Computed values

Q: What does r²SCAN give for a neutral Ni monovacancy in Hf3NiPt2 (Cmcm) (Ni-rich)?
A: The formation energy is 2.21 eV.

Task: estimate the r²SCAN result for the (10-11) surface of Li3Hf9N11 (P-3m1).
Answer: surface energy 1.45 J/m2

Task: estimate the r²SCAN result for FeIr2 (Immm).
Answer: volume 13.6 Å³/atom

Q: What does r²SCAN give for Hf3Ni3Sb4 (I-43d)?
A: The density is 10.76 g/cm³, the energy above competing phases is 47 meV/atom and the cohesive energy is 4.93 eV/atom.

Task: estimate the r2SCAN+rVV10 result for the (100) surface of MgBeI4 (I222).
Answer: ionization energy 6.65 eV

In the lab, CoSb (P63/mmc) shows a density of 8.8 g/cm³ (hexagonal, 298 K).
Q: What does r²SCAN give for NiAs-type CoSb?
A: The density is 8.96 g/cm³, the energy above competing phases is 68 meV/atom and the states at Fermi level is 0.49 per eV per atom.

Q: What does the study of adsorption in HSE06+D4 (starting from r2SCAN's structures) give for Sc3Hf4TaN8(01-12) (R-3m) (remark: on one of two sides that nearly tie)?
A: The adsorption energy of H by HSE06+D4 is -0.66 eV and the adsorption energy of H less that of N by HSE06+D4 is -0.42 eV.

Task: estimate the r2SCAN+rVV10 result for VReTe2O12 (P21).
Answer: volume 12.5 Å³/atom